Computed values

Cr2Ta2O11 in R-3m, two-dimensional (2D) nanosheet, 1 layer by r2SCAN+D3(BJ) → EA 6.46 eV
Zn2CaRb2Se4(010) surface in C2/m, 4.1 Å film by r2SCAN → EA 1.82 eV
FeGeO3 clinopyroxene in C2/c, (001) surface, 10.0 Å film by HSE06 → EA 4.16 eV
KNCO in R3m, (11-20) surface, 12.5 Å film by PBEsol → EA 1.35 eV
ZnHgBeS3(100) surface in Imm2, 3.7 Å film by HSE06 → EA 3.15 eV
HfTiSSe3, sheet by HSE06 → EA 5.20 eV
ordered Mg0.4Cd0.6Te(11-20) surface in R3m, 9.2 Å film by PBEsol → EA 3.73 eV
CsO3Br in R3m, (11-20) surface, 9.7 Å film by HISS+SOC → EA 1.16 eV
Al2InSb3(100) surface in C2, 6.7 Å film by r2SCAN → EA 4.62 eV
BeCN2, film with its surfaces parallel to the (100) planes, about 9 Å thick (on the ordered crystal's own axes), with Si for the outermost C by r2SCAN → EA 4.48 eV
VPO5 in P4/nmm, two-dimensional (2D) nanosheet, 1 layer by HSE06+D3 → EA 5.53 eV
MgCd2O3 in Cc, (010) surface, 5.2 Å film by r2SCAN+rVV10 → EA 4.05 eV
Sr2Ba2P2O(100) surface in I4/mmm, 9.6 Å film by HSE06 → EA 1.35 eV
ordered Cd0.6Zn0.4S0.6Se0.4(100) surface in Imm2, 8.1 Å film by HISS → EA 3.72 eV
Ti2GeO6 in C2/c, (110) surface, 7.7 Å film by PBEsol → EA 4.36 eV
Zn2WO4 in C2/c, (001) surface, 10.8 Å film by SOGGA (remark: doubtful: the cells may differ in a second way, such as a distortion that only some of them made, so their differences needn't come from the stated change) → EA 3.36 eV